We ran DFT (r2SCAN) on an O atom (bonded to 3 In; 2.97 Å from the defect) at interstitial H (charge -1; as a hydroxyl; nearest metals In at 2.6 Å, In at 2.6 Å, In at 2.7 Å, Ga at 2.8 Å and In at 2.8 Å) in amorphous In-Ga-Zn-O (In:Ga:Zn = 2:2:1) (remark: such values missed their lab check; a learned potential made the glass; it may ionize in a larger cell; metals trap two of the electrons, and in HSE06 such forms are almost never as stable as charge +1) and found that its quadrupole coupling C_Q of ¹⁷O is 4.18 MHz and its field-gradient asymmetry η is 0.51. We ran rev-vdW-DF2 on Os substitutional at the Mo site of freestanding single-layer 2H-MoS2 (remark: such values missed their lab check) and found that its transition level above valence band (0/-1) is 1.95 eV, its transition level below conduction band (0/-1) is -0.22 eV and its transition level relative to the vacuum level (0/-1) is -4.21 eV. When a W dopant on a Ga site in zinc-blende gallium arsenide (charge state +1, 2 unpaired electrons, free-carrier scattering neglected, defect concentration 1 × 10²⁰ cm⁻³) is calculated with r²SCAN + T-matrix and Boltzmann transport (remark: this method missed its lab check on dopants that give free carriers; leaves out scattering by the defect's spin or reorientation), the mean phonon-defect scattering rate from the mass change alone (0.5 THz) is 0.032 ns⁻¹, the mean phonon-defect scattering rate from the mass change alone (1 THz) is 0.85 ns⁻¹, the mean phonon-defect scattering rate from the mass change alone (1.5 THz) is 16 ns⁻¹, the mean phonon-defect scattering rate from the mass change alone (2 THz) is 61 ns⁻¹, the mean phonon-defect scattering rate from the mass change alone (3 THz) is 23 ns⁻¹ and the mean phonon-defect scattering rate from the mass change alone (4 THz) is 7.9 ns⁻¹. We ran HSE06 (partly with r²SCAN force constants) + T-matrix and Boltzmann transport on a Mg dopant on an In site in rhombohedral ZnInGaO4 (indium gallium zinc oxide) [R3m, #160] (ordered approximant, -1 charged defect, excl. free-carrier scattering, directional avg.) (remark: the same calculation in r2SCAN missed its lab check on dopants that give free carriers; the defect's scattering is probably a little low; the real, disordered material conducts heat much less well) and found that its lattice thermal conductivity at 300 K (1e17 defects/cm³) is 25.4 W/(m K), its lattice thermal conductivity at 300 K (1e18 defects/cm³) is 25.4 W/(m K), its lattice thermal conductivity at 300 K (1e19 defects/cm³) is 25.1 W/(m K), its lattice thermal conductivity at 300 K (1e20 defects/cm³) is 23.3 W/(m K) and its lattice thermal conductivity at 300 K (1e21 defects/cm³) is 16.0 W/(m K). When Mo on Ge's site in diamond-cubic Ge [Fd-3m] is calculated with hybrid DFT (HSE06), the distance from the Mo atom to its nearest neighbour, Ge (charge 0) is 2.48 Å, the displacement of the Mo atom from the lattice site (charge 0) is 0.16 Å, the distance from the Mo atom to its nearest neighbour, Ge (charge -1) is 2.43 Å and the displacement of the Mo atom from the lattice site (charge -1) is 0.10 Å. When the gas-phase dissociative ionization e⁻ + Hacac → CH3C(OH)CHCO⁺ + CH3 + 2 e⁻ (parent molecule: acetylacetone (enol)) is calculated with B2GP-PLYP-D3(BJ)//ωB97X-D3(BJ) (remark: this method's mean absolute error is over its lab check's limit), the thermochemical threshold energy at 0 K is 9.90 eV. We ran DFT (r2SCAN) on a Ga atom (bonded to 4 O; 3.77 Å from the defect) at an O vacancy holding one H (charge -1; as H on metal; the missing O was bonded to 3 Ga; nearest metals Ga at 1.1 Å, Ga at 1.6 Å, Ga at 2.5 Å, Ga at 3.1 Å and Ga at 3.4 Å) in amorphous-phase Ga2O3 (remark: such values missed their lab check; a learned potential made the glass; metals trap two of the electrons, and in HSE06 such forms are almost never as stable as charge +1) and found that its quadrupole coupling C_Q of ⁷¹Ga is -16.9 MHz and its field-gradient asymmetry η is 0.72. When the reaction P(SiH3)3(g) + Cl* → P(SiH3)2* + SiH3Cl(g) (exchange with a surface group; the two bonds swap partners) at a surface Ge atom next to Si on Si(001)-(2×1):Cl (cell cross-section 2.36 nm² parallel to the surface) is calculated with rev-vdW-DF2//r²SCAN+rVV10 (remark: not checked against measurements), the adsorption energy before reaction (negative if bound) is -0.32 eV, the reaction energy (from the separated reactants to the separated products) is -0.29 eV and the reaction energy (from the separated reactants to the adsorbed products, before desorption) is 0.05 eV. When a rhodium adatom on copper (100) is calculated with DFT-PBEsol (remark: the same calculation in r2SCAN+rVV10 missed its lab check on metal adatoms), the adsorption energy from the free atom (negative if bound) is -4.863 eV. When an O atom (bonded to 2 In and 2 Zn at 2.05 to 2.20 Å) in amorphous indium zinc oxide with an atomic In:Zn ratio of 1:2 (no defects, quench #2) is calculated with r²SCAN with semicore states (remark: such values missed their lab check; a learned potential made the glass), the quadrupole coupling C_Q of ¹⁷O is 2.97 MHz. We ran LAK on r²SCAN geometries on a Ga atom (bonded to 4 O; 4.00 Å from the defect) at interstitial H (charge -1; as H on metal; nearest metals Ga at 1.7 Å, In at 2.3 Å, Ga at 2.5 Å, In at 2.8 Å and In at 3.1 Å) in amorphous indium gallium oxide with an atomic In:Ga ratio of 1:5 (remark: such values missed their lab check; a learned potential made the glass; usually not the lowest form at this charge) and found that its quadrupole coupling C_Q of ⁷¹Ga is 10.0 MHz. We ran DFT-PBEsol on the band of the Si-Si stretch of SiH2 bonded to C and Si (mixed with the motion of the slab's own bonds; one mode per cell) at the reacting site after the step SiH3CH3(g) → SiH2CH3* + H* (at the two atoms of one dimer (bare Si and bare Si)) on pristine Si(001)(2×1) (cell covering 2.4 square nanometres) (remark: the product may have lower forms) and found that its mean length of the stretching bonds is 2.343 Å. When SiMe3F adsorbed on bare Ru(0001) (molecularly adsorbed at 0.99 per nm²) is calculated with r²SCAN+rVV10 (remark: this method missed its lab check; at best metastable, as a reacted form is lower in r2SCAN+rVV10), the adsorption energy (negative if bound) is -0.66 eV. We ran r²SCAN-D4//ωB97X-D3(BJ) on the gas-phase ion-pair formation e⁻ + CF3CH2CHF2 → CHF2CH2⁺ (rearranged) + CF3⁻ + e⁻ (parent molecule: 1,1,1,3,3-pentafluoropropane) (remark: not checked against measurements) and found that its thermochemical threshold energy at 0 K is 9.96 eV. When Cu substituting for Co at the coincidence interface of Si-terminated CoSi2(111) with Ta-terminated WC-type TaN(0001) (solute occupying the most open Co site, one per 0.86 nm², surface cells matched 7:12, rotated by 10.9°, TaN strained -2.2% and -2.2%) is calculated with DFT (r2SCAN) (remark: not checked against measurements; an idealized interface, with no sites tried inside the TaN), the segregation energy from a substitutional site in bulk CoSi2 (negative if bound) is 0.14 eV. When the aqueous conversion of [VOF2(OH)(H2O)2] (distorted octahedral, singlet) to [VOF2(OH)] (tetrahedral, singlet) (atom balance closed with H2O(liq)) is calculated with r²SCAN-D4/SMD//B3LYP-D4 with no outer waters (remark: not checked against measurements), the standard Gibbs energy change at 25 °C is 5.3 kJ/mol.